Computed values

Task: estimate the r²SCAN result for TiCu2Zn [F-43m].
Answer: formation energy -0.1 eV per atom

Q: What does r²SCAN give for MgSF [C2/m]?
A: The calculated minimum direct band gap is 0.667 eV.

Task: estimate the AM05 result for rhombohedral AlBN₂ [R3m] (at 6 GPa).
Answer: volume per atom 8 Å³/atom

Task: estimate the HISS result for tetragonal RuGa₃ [P4₂/mnm].
Answer: calculated minimum direct band gap 1.398 eV

Q: What does Stillinger-Weber (force field) give for Cd4ZnSTe4 [R3m] (-1% biaxial strain in the (11-20) plane)?
A: The strain energy is 1.699 meV/atom and the average in-plane stress (σxx + σyy)/2 (tensile > 0) is -0.890 GPa.

Task: estimate the MGGAC result for alpha-B [R-3m] (+1.5% uniaxial strain along [11-20]).
Answer: calculated minimum direct band gap 2.514 eV
When B (amorphous) is measured, the smallest direct gap is 2.08 eV (298 K, onset of direct absorption, tentative assignment, 0.37 um film, optical absorption).

Task: estimate the SOGGA result for ZrTi2RuN4 [R3m].
Answer: electronic DOS in a window of about ±0.2 eV centered on the Fermi energy 0.255 states/eV per atom

Task: estimate the rev-vdW-DF2 result for trigonal Zr₂S₂SeTe [P3m1].
Answer: formation energy -1.5 eV per atom